* La4RuRh [C2/c]: r²SCAN optical reflectivity R at 450 nm 48 %, optical reflectivity R at 550 nm 49 %, optical reflectivity R at 633 nm 51 %, optical reflectivity R at 650 nm 53 %
* Sc8C3NSe3 [R-3m]: r²SCAN optical reflectivity R at 450 nm 36 %, optical reflectivity R at 550 nm 35 %, optical reflectivity R at 633 nm 34 %, optical reflectivity R at 650 nm 34 %
* MgZr2Ir2 [Immm]: r²SCAN optical reflectivity R at 450 nm 48 %, optical reflectivity R at 550 nm 41 %, optical reflectivity R at 633 nm 47 %, optical reflectivity R at 650 nm 48 %
* LaPdPt2Ga2 [Cmmm]: r²SCAN optical reflectivity R at 450 nm 44 %, optical reflectivity R at 550 nm 58 %, optical reflectivity R at 633 nm 58 %, optical reflectivity R at 650 nm 58 %
* La9Mg5Ni4 [P4/mmm]: r²SCAN optical reflectivity R at 450 nm 52 %, optical reflectivity R at 550 nm 57 %, optical reflectivity R at 633 nm 58 %, optical reflectivity R at 650 nm 59 %
* CaMg5Rh2 [Immm]: r²SCAN optical reflectivity R at 450 nm 53 %, optical reflectivity R at 550 nm 63 %, optical reflectivity R at 633 nm 68 %, optical reflectivity R at 650 nm 68 %
* BaCa2Mg3 [P4/mmm]: r²SCAN optical reflectivity R at 450 nm 57 %, optical reflectivity R at 550 nm 64 %, optical reflectivity R at 633 nm 59 %, optical reflectivity R at 650 nm 59 %
* Y3Ni7Si4 [C2/m]: r²SCAN optical reflectivity R at 450 nm 49 %, optical reflectivity R at 550 nm 53 %, optical reflectivity R at 633 nm 55 %, optical reflectivity R at 650 nm 55 %
* Mn2GaGe [I4mm]: r²SCAN optical reflectivity R at 450 nm 53 %, optical reflectivity R at 550 nm 55 %, optical reflectivity R at 633 nm 54 %, optical reflectivity R at 650 nm 54 %
* La6Ge2SiTe3 [C2/m]: r²SCAN+rVV10 optical reflectivity R at 450 nm 36 %, optical reflectivity R at 550 nm 33 %, optical reflectivity R at 633 nm 29 %, optical reflectivity R at 650 nm 31 %
* ordered ZrIn0.75Al0.25 [P4/mmm]: r²SCAN optical reflectivity R at 450 nm 46 %, optical reflectivity R at 550 nm 46 %, optical reflectivity R at 633 nm 49 %, optical reflectivity R at 650 nm 49 %
* Zr3Ir [I-42m]: r²SCAN optical reflectivity R at 450 nm 52 %, optical reflectivity R at 550 nm 59 %, optical reflectivity R at 633 nm 60 %, optical reflectivity R at 650 nm 60 %
* Zr3Bi [P4/mmm]: r²SCAN optical reflectivity R at 450 nm 52 %, optical reflectivity R at 550 nm 53 %, optical reflectivity R at 633 nm 54 %, optical reflectivity R at 650 nm 54 %
* PrGa [Cmcm]: r²SCAN optical reflectivity R at 450 nm 44 %, optical reflectivity R at 550 nm 42 %, optical reflectivity R at 633 nm 44 %, optical reflectivity R at 650 nm 44 %
* TaS3 (tantalum trisulfide) [C2/m]: r²SCAN+rVV10 optical reflectivity R at 450 nm 34 %, optical reflectivity R at 550 nm 30 %, optical reflectivity R at 633 nm 28 %, optical reflectivity R at 650 nm 27 %
* NiPdAu2 [P4/mmm]: r²SCAN optical reflectivity R at 450 nm 55 %, optical reflectivity R at 550 nm 62 %, optical reflectivity R at 633 nm 66 %, optical reflectivity R at 650 nm 67 %